| Formula | Symmetry | System | Theory | Remark | Result |
|---|---|---|---|---|---|
| tetragonal Na$_5$Co$_2$S$_4$Br | I4mm | - | HISS | - | computed widest gap near the Fermi level 4.148 eV; computed gap between filled and empty levels 4.148 eV; largest spin moment on one atom 2.482 μB |
| zinc-blende beryllium polonide(110) | - | 8.2 Å thick | LAK | doubtful: it includes the strain energy of another functional's geometry | surface energy 0.34 J/m2 |
| In3Ga2N5 | R3m | - | GGA-PBEsol | - | computed gap between filled and empty levels 0.017 eV |
| WPt6In | P4/mmm | neutral W-on-In antisite, 32-atom cell | GGA-PBEsol | - | density of states within about 0.4 eV of the Fermi level 0.815 states/eV per atom |